Calculations on AlEt3 adsorbed on amorphous Al2O3 with 7.2 OH per nm² (coverage 0.90 per nm², intact) with r2SCAN+rVV10 (remark: one small patch, and a learned potential made the glass; the surface is metastable, as it has a lower form) yield a shortest bond from adsorbate Al to surface O of 1.89 Å and a largest change in Al-C bond length on adsorption of 0.059 Å.
Calculations on AlCl3 on O-precovered W(110) (half monolayer, threefold hollows, 2×1 periodicity) (coverage 0.88 per nm², intact) with rev-vdW-DF2 (remark: at best metastable, as a reacted form is lower in r2SCAN+rVV10) yield a shortest bond from adsorbate Al to surface O of 1.82 Å.
Calculations on AlMe3 adsorbed on α-cristobalite SiO2(101) with 4.9 OCH3 per nm² (coverage 0.61 per nm², intact) with r2SCAN+rVV10 (remark: at best metastable, as a reacted form is lower in r2SCAN+rVV10) yield a shortest bond from adsorbate Al to surface O of 2.01 Å and a largest change in Al-C bond length on adsorption of 0.027 Å.
Calculations on adsorbed AlCl3 on a hydroxylated rutile SnO2(110) slab with 4.7 terminal OH and 4.7 bridging OH per square nanometre (coverage 0.78 per nm², intact) with r2SCAN+rVV10 (remark: a bond of the surface opens) yield a shortest bond from adsorbate Al to surface O of 1.78 Å, a shortest hydrogen bond (O-H···Cl, from the surface's H to the acceptor) of 2.00 Å and a largest change in Al-Cl bond length on adsorption of 0.102 Å.
Calculations on AlEt3 adsorbed on 4H-SiC(0001), with one OH on each top Si atom (coverage 1.02 per nm², intact) with r2SCAN+rVV10 (remark: an idealized termination) yield a shortest bond from adsorbate Al to surface O of 2.06 Å and a largest change in Al-C bond length on adsorption of 0.035 Å.
Calculations on AlMe2Cl adsorbed on AlN(0001), with OH on three in four of the top Al atoms and H2O on the rest (coverage 1.00 per nm², intact) with r2SCAN+rVV10 (remark: the slab has an unscreened polarization field; the surface is metastable, as it has a lower form) yield a shortest bond from adsorbate Al to surface O of 1.87 Å, a shortest hydrogen bond (O-H···Cl, from the surface's H to the acceptor) of 2.07 Å, a largest change in Al-Cl bond length on adsorption of 0.125 Å and a largest change in Al-C bond length on adsorption of 0.026 Å.
With r2SCAN+rVV10, we obtain for AlEt3 adsorbed on β-Si3N4(0001) with 6.0 OH and 6.0 NH per nm² (coverage 0.67 per nm², intact) (remark: the surface is metastable, as it has a lower form) a shortest bond from adsorbate Al to surface O of 1.98 Å and a largest change in Al-C bond length on adsorption of 0.035 Å.
With r2SCAN+rVV10, we obtain for AlH3(NMe3) adsorbed on Ru(0001), with a quarter layer of O in hcp hollows (2×2) (coverage 0.99 per nm², intact) (remark: at best metastable, as a reacted form is lower in r2SCAN+rVV10) a shortest bond from adsorbate Al to surface O of 2.00 Å, a shortest bond from adsorbate H to surface Ru of 1.68 Å, a largest change in Al-H bond length on adsorption of 0.230 Å and a largest change in Al-N bond length on adsorption of 0.096 Å.
Calculations on AlMe3 adsorbed on Si0.5Ge0.5(100), with OH on each dimer's Si and H on its Ge, on alternate sides of the row (coverage 0.82 per nm², intact) with r2SCAN+rVV10 (remark: one random arrangement of the alloy; at best metastable, as a reacted form is lower in r2SCAN+rVV10) yield a shortest bond from adsorbate Al to surface O of 1.97 Å and a largest change in Al-C bond length on adsorption of 0.038 Å.
With r2SCAN+rVV10, we obtain for AlEt3 adsorbed on amorphous HfO2 with 6.7 OH per nm² (coverage 0.84 per nm², intact) (remark: one small patch, and a learned potential made the glass) a shortest bond from adsorbate Al to surface O of 1.89 Å and a largest change in Al-C bond length on adsorption of 0.041 Å.
With r2SCAN+rVV10, we obtain for AlMe3 adsorbed on bare rutile GeO2(110) (coverage 0.93 per nm², intact) (remark: the gap nearly closes, so it's sensitive to the cell and method; at best metastable, as a reacted form is lower in r2SCAN+rVV10) a shortest bond from adsorbate Al to surface O of 1.99 Å and a largest change in Al-C bond length on adsorption of 0.053 Å.